| Formula | Space group | Case | Functional | Remark | Result |
|---|---|---|---|---|---|
| F⁻-induced Si–C bond rupture in Si(CH2SiH3)2(OH)-CH2SiH3 (a molecular model of SiC or SiCO) in aqueous media | - | 3 additional explicit H₂O, etchant at 1 mol L⁻¹, associative reaction path | ωB97M-V/SMD//B3LYP-D4 | this method missed its lab check; in ωB97M-V/SMD it lies below a neighboring minimum, so is no barrier from that side | Gibbs energy of the first transition state relative to the separated reactants (Si-F forms, 25 °C) 59.6 kJ/mol |
| TaP | I4_1md | suspended (112)-oriented film, 1.09 nm in thickness,, Ta-terminated upper face, dissimilar lower face, 10 atomic layers, I ∥ [1-10] at 300 K | PBEsol + non-self-consistent spin-orbit coupling on rescaled r2SCAN geometries | not checked against measurements; functionals differ widely on its moments | ballistic conductance per width 3.51 G₀/nm; ballistic conductance per cross-sectional area 0.252 ×10¹⁵ S/m²; ratio to the bulk's ballistic conductance per area 6.59; ratio to the bulk's conductivity (at the same constant relaxation time) 3.25 |
| amorphous In-Ga-Zn oxide (In:Ga:Zn = 2:1:1) | - | O atom (bonded to 2 In, 1 Ga and 1 Zn; 3.26 Å from the defect) at interstitial H (charge -1; as H on metal; nearest metals Zn at 1.5 Å, Ga at 2.1 Å, In at 2.6 Å, In at 3.2 Å and Ga at 3.5 Å) | LAK on r2SCAN geometries | such values missed their lab check; a learned potential made the glass; usually not the lowest form at this charge | quadrupole coupling C_Q of ¹⁷O -3.77 MHz |
| rutile MgF2 | P4_2/mnm | Ni replacing Mg (NiMg) | DD-RSH-CAM | this charge state isn't settled | distance from the Ni atom to its nearest neighbour, F (charge +2) 1.73 Å; displacement of the Ni atom from the lattice site (charge +2) 0.01 Å; distance from the Ni atom to its nearest neighbour, F (charge +1) 1.88 Å; displacement of the Ni atom from the lattice site (charge +1) 0.00 Å; distance from the Ni atom to its nearest neighbour, F (charge -1) 2.10 Å; displacement of the Ni atom from the lattice site (charge -1) 0.00 Å |
| In-substituted wurtzite AlN (25% of all cation sites) with substitution limited to every second c-plane cation layer | - | σ = 0, Al36In12N48 supercell, monodomain | r2SCAN+rVV10 | not checked against measurements | elastic constant C11 338 GPa; elastic constant C12 129 GPa; elastic constant C13 105 GPa; elastic constant C33 360 GPa; elastic constant C44 91 GPa |
| bare NiSi (010) substrate (Pnma axes, b < a, c) | - | O atom (bonded to N, and to Si of the surface) of intact adsorbed Co(CO)3(NO), adsorbed at an areal density of 0.89/nm² | r2SCAN+rVV10 | the thin slab distorts; the surface is metastable, as it has a lower form; partly dissociated, with a bond stretched by over 18%; a bond of the surface opens | bond length O-N 1.50 Å; bond length O-Si (to the surface) 1.71 Å; height above the adsorbate-free surface's top heavy atom 1.5 Å |
| GaSb | F-43m | perfect 60° dislocation, Burgers vector 1/2⟨110⟩, line along ⟨110⟩, glide plane (111), core structure: Ga core: glide set, with a 5/7 ring and a single period; Sb core: glide set, with a 5/7 ring and its core atoms paired along the line, dipole array with cores 21 Å apart | dielectric-dependent r2SCAN hybrid on r2SCAN geometries | not checked against measurements | line energy (core and elastic parts, mean of the Ga and Sb cores) 0.811 eV/Å |
| wurtzite GaN | P63mc | Zn on Ga's site, in its lowest form at each charge | hybrid DFT (HSE06) | not checked against measurements | relaxation volume (charge 0) 2.2 Å³; slope of the formation energy with tensile biaxial strain in the (001) plane (charge 0) -19 meV/%; slope of the formation energy with tensile strain under uniaxial stress along [100] (charge 0, minimum over orientations) -35 meV/%; slope of the formation energy with tensile strain under uniaxial stress along [100] (charge 0, maximum over orientations) 8 meV/% |
| methylated a-SiO2 representing SiOCH, with surface densities of 2.8 nm⁻² for Si-CH3 and 1.4 nm⁻² for OH | - | reaction O-H* + BuCHCH2 → O-(BuCHCH2·H)* (BuCHCH2 = 1-hexene), 1.45 nm² supercell | r2SCAN+rVV10 | this method missed its lab check on barriers; one patch of a glass that a learned potential made; the slab may have a lower form | activation barrier (from the adsorbed state) 1.85 eV; transition-state energy (relative to the separated reactants) 1.18 eV |
| W2N | I4_1/amd | randomly distributed Si_W substitutional defects, 6.2 defects per 100 lattice sites, i.e. 9% of the W sublattice, static lattice, directionally averaged | PBEsol + Kubo-Greenwood | not checked against measurements; many defects may have changed form on relaxing | residual resistivity 113 μΩ cm; residual resistivity per defect concentration 18 μΩ cm per % of sites |
| tetragonal polymorph of ZrO2 (P42/nmc) with 6.25% of its cation sites taken by Ca and 6.25% by W | - | fully relaxed, single Zr28Ca2W2O64 SQS | DFT (r2SCAN) | not checked against measurements; the tetragonal cell is distorted, and is tetragonal only on average | shortest edge of the pseudocubic cell 5.107 Å; middle edge of the pseudocubic cell 5.113 Å; longest edge of the pseudocubic cell 5.268 Å |
| tetragonal P42/nmc HfO2 with Ce substituting 6.25% of the cations | - | in-plane lattice fixed to the polar phase's (111) plane at +3% biaxial strain, most stable orientation of this phase, one Hf30Ce2O64 special quasirandom structure | DFT (r2SCAN) | the same calculation in r2SCAN+rVV10 missed its lab check; the tetragonal cell is distorted, and is tetragonal only on average | energy relative to the polar Pca21 film 7.3 meV per formula unit |
| gas-phase ion-pair formation e⁻ + Nb(NMe2)2 → Nb(NMe2)⁺ + NMe2⁻ + e⁻ | - | - | PBE0-D3(BJ)//ωB97X-D3(BJ) | not checked against measurements | thermochemical threshold energy at 0 K 9.10 eV |
| aqueous cleavage of the Si-H bond of SiH(SiH3)2-H (a cluster model of silicon) by water (helped by ethylenediamine) | - | 3 additional explicit H₂O, etchant at 1 mol L⁻¹, associative reaction path | LC-ωPBE-D3(BJ)/SMD//B3LYP-D4 | this method missed its lab check | Gibbs energy barrier at 25 °C (largest rise from the reactants or any minimum reached first) 82.1 kJ/mol; log10 of the Eyring rate per bond in s⁻¹ (25 °C, 1 mol/L of etchant) -1.6 |
| amorphous In-Zn oxide (In:Zn = 2:1) | - | Zn atom (bonded to 4 O at 1.91 to 2.05 Å), defect-free, quenched sample 1 | DFT (r2SCAN) | such values missed their lab check; a learned potential made the glass | quadrupole coupling C_Q of ⁶⁷Zn 19.2 MHz; field-gradient asymmetry η 0.87 |
| Si-terminated HfSi(210) (lattice constants b < c < a) with adsorbed HN(CH3)2 | - | - | RPBE//rev-vdW-DF2 | the same calculation in rev-vdW-DF2 missed its lab check on binding energies | harmonic free energy of adsorption at 10 Pa (200 °C) 0.50 eV; harmonic free energy of adsorption at 10 Pa (300 °C) 0.75 eV; harmonic free energy of adsorption at 10 Pa (400 °C) 1.00 eV |
| polar o-phase ZrO2 (Pca2_1) doped with Y on 6.25% of cation sites, with 1.56% of the O sites vacant for charge compensation and a further 1.56% vacant uncompensated | - | zero stress, single Zr30Y2O62 SQS, single domain, axis 1 ∥ long axis, axis 3 ∥ P (fluorite reference) | hybrid DFT (HSE06) | not checked against measurements | elastic constant C11 330 GPa; elastic constant C22 382 GPa; elastic constant C33 379 GPa; elastic constant C23 127 GPa; elastic constant C13 102 GPa; elastic constant C12 132 GPa |
| gaseous RuOF | - | name: fluorooxoruthenium | PBE0-D3(BJ)//ωB97X-D3(BJ) | not checked against measurements; a ground state's spin is unsure | vertical ionization energy 9.29 eV; adiabatic ionization energy 9.16 eV; vertical electron affinity 1.81 eV; adiabatic electron affinity 2.14 eV; anion vertical detachment energy 2.78 eV |
| cleavage of the SiH2-Si backbond by OH⁻ in water on an edge of the H-capped Si10 cage model of Si(100) | - | 3 additional explicit H₂O, etchant at 1 mol L⁻¹, associative reaction path | ωB97M-V/SMD//B3LYP-D4 | this method missed its lab check | Gibbs energy barrier at 25 °C (largest rise from the reactants or any minimum reached first) 50.3 kJ/mol; log10 of the Eyring rate per bond in s⁻¹ (25 °C, 1 mol/L of etchant) 4.0; log10 of the second-order Eyring rate constant per bond in L mol⁻¹ s⁻¹ (25 °C, dilute limit) 4.0 |
| gas-phase reaction [La(NH2)3]2 → 2 La(NH2)3 | - | - | ωB97M(2)//PBE0-D3(BJ) | not checked against measurements | dissociation enthalpy at 298 K 247.7 kJ/mol |
| bare Co(0001) surface | - | band of the antisymmetric C-H stretch of CH2 bonded to C and S (mixed with the antisymmetric C-H stretch of CH3 bonded to C; one mode per cell) at the reacting site after the step EtSH → SEt* + H* (EtSH dissociates at a bond to H), cell area 0.8 nm² | r2SCAN+rVV10 | such values missed their lab check in r2SCAN+rVV10; the product may have lower forms | harmonic wavenumber 3111 cm-1; anharmonic wavenumber (Morse estimate) 2979 cm-1; harmonic wavenumber with D in place of H 2309 cm-1 |
| a free-standing (001) film of 4 cation layers cut from polar orthorhombic (Pca21) Hf0.5Zr0.5O2 | - | polar axis c, Hf and Zr in alternate planes, with 2 × (O replaced by 2 F) on each face per 26 Å² cell, faces named by its polarization as cut | PBEsol on r2SCAN+rVV10 geometries | not checked against measurements; the film left that phase as it relaxed, and what it became depends on the search; rough, as the bare film leaves this phase | energy change from the bare film (per O replaced by 2 F, taking up HF and giving off H2O, negative if favorable) -2.331 eV |
| interstitial oxygen in amorphous indium gallium zinc oxide (In:Ga:Zn = 3:2:1) | - | at a site where it rests at charge 0 as a peroxide ion, with O bonded to In at 2.13 Å, In at 2.27 Å, and O bonded to In at 2.23 Å, In at 2.25 Å, In at 2.34 Å, Fermi level at the conduction band minimum, against ½O2 | DD-PBE0 | a learned potential made the glass; not checked against measurements, and a related check on crystals missed; one site in one model | formation energy (charge 0) 1.13 eV; formation energy (charge -2) -1.60 eV |
| beta-Si3N4 | - | Rh replacing Si (RhSi) | G0W0@r2SCAN + r2SCAN relaxation energies | less sure for a partly filled d or f shell; a charge may not be stable; an unsure finite-size correction; the carriers may be the host's own; the host's gap may be too narrow; not converged with the cell's size; not checked against measurements | transition level above valence band (-4/-5) 5.95 eV |